Computed values

When a Zn atom (bonded to 4 O; 3.76 Å from the defect) at an O vacancy holding one H (charge +1; as H on metal; the missing O was bonded to 1 In and 3 Zn; nearest metals Zn at 1.9 Å, Zn at 2.3 Å, Zn at 2.5 Å, In at 2.8 Å and Zn at 3.8 Å) in amorphous In-Ga-Zn oxide (In:Ga:Zn = 2:1:2) is calculated with HSE06 on r2SCAN geometries (remark: such values missed their lab check; a learned potential made the glass; the sign means little, as η is near 1), the quadrupole coupling C_Q of ⁶⁷Zn is 21.8 MHz.
We ran LAK on r2SCAN geometries on a Zn atom (bonded to 4 O; 3.57 Å from the defect) (the lower in coupling of 2 such) at an O vacancy (charge 0; the missing O was bonded to 1 In and 3 Zn; nearest metals Zn at 1.7 Å, Zn at 1.7 Å, Zn at 1.7 Å, In at 2.5 Å and In at 3.4 Å) in amorphous indium-zinc oxide (1:5 In:Zn) (remark: such values missed their lab check; a learned potential made the glass) and found that its quadrupole coupling C_Q of ⁶⁷Zn is 16.1 MHz.